Computed values

r2SCAN meta-GGA gives S_As (site 1 of 2) in Y4As3Sb (space group Cmmm, #65) (1 out of 12) an a of 8.360 angstrom, a unit cell dimension b of 11.82 angstrom, a c of 4.172 angstrom, a mean dopant–neighbour distance over the 6 closest atoms of 2.899 angstrom and a relative change in volume per atom of -0.848 %.

r2SCAN meta-GGA predicts that NbNi2 (space group P63/mmc, #194) has an a of 4.762 angstrom and a c of 7.751 angstrom.

DFT (PBEsol) gives Se_S in spinel Lu2FeS4 (1 out of 16) an a of 10.66 angstrom, a ⟨dNN⟩ at the dopant site of 2.412 angstrom and a relative change in volume per atom of 0.840 %.

r2SCAN meta-GGA predicts that Mg_Zn (site 2 of 3) in CdZn3O4 (space group Pm, #6) (1 out of 12) has an a of 5.360 angstrom, a unit cell dimension b of 3.306 angstrom, a c of 5.828 angstrom, a mean dopant–neighbour distance over the 4 closest atoms of 1.955 angstrom and a relative change in volume per atom of -0.064 %.

r2SCAN meta-GGA gives TiMo11 (space group Cmmm, #65) an a of 4.455 angstrom, a unit cell dimension b of 13.34 angstrom, a c of 6.305 angstrom, a D_calc of 9.776 g/cm3, an average nearest-neighbor distance of 2.714 angstrom and a min. internuclear distance of 2.706 angstrom.

HSE06 hybrid DFT predicts that Zn2SiO5 (space group Cm, #8) has an a of 7.700 angstrom, a unit cell dimension b of 11.16 angstrom and a c of 5.106 angstrom.

r2SCAN meta-GGA gives Au substituting for Rh (next to 2 Cu, 6 Mg and 6 Rh) in Mg5Rh6Cu (space group C2/m) (1 in 12) an a of 7.524 angstrom, a unit cell dimension b of 13.05 angstrom, a c of 4.344 angstrom, a mean dopant–neighbour distance over the 14 closest atoms of 2.853 angstrom and a relative change in volume per atom of 1.018 %.

r2SCAN+rVV10 gives Si_N in rhombohedral boron nitride (1 out of 32) an a of 2.508 angstrom and a mean dopant–neighbour distance over the 3 closest atoms of 1.913 angstrom.